{"compound": "TS2, oxidation of Si-Si by H₂O₂ in water, cluster Si(OH)₃-SiH₂SiH₃ (silicon model)", "system": "3 further explicit waters, etchant at 1 mol/L, multistep oxidation; at this point: Si-O forms, Si-Si breaks, O-O breaks and H transfer", "method": "ωB97M-V/SMD//B3LYP-D4", "WBI(Si–Si_leaving)": 0.60, "IAO partial charge of the central Si [e]": 1.64, "IAO atomic charge on the departing Si atom [e]": 0.15}